When Cu5Zn4Sn (P4/mmm) is calculated with HSE06 (remark: doubtful: it includes the strain energy of another functional's geometry), the heat of formation is -0.04 eV/atom.
When Cs2PbHgCl6 (Fm-3m) (-2.4% uniaxial deformation along [111]) is calculated with HSE06, the theoretical direct band gap is 3.151 eV, the harmonic mean of the directional hole effective masses is 0.471 mₑ, the strain energy E_s is 1.479 meV atom⁻¹ and the uniaxial stress σ (positive in tension) is -0.529 GPa.
When Mo6SnPb (P4/mmm) is calculated with HSE06, the density of states N(E) averaged over approximately E_F ± 0.2 eV is 0.690 states/eV per atom, the polycrystalline shear modulus in the Voigt-Reuss-Hill approximation is 74.63 GPa, the aggregate Young's modulus Y (VRH) is 201.9 GPa, the C11 is 400.9 GPa, the C12 is 87.17 GPa and the C13 is 197.9 GPa.
We ran r2SCAN on ThSi2-type YSi2 (I41/amd) (under biaxial strain of +3.6% in the (001) plane) and found that its density of states N(E) averaged over approximately E_F ± 0.2 eV is 0.435 states/eV per atom and its mean in-plane stress (negative in compression) is 0.282 GPa.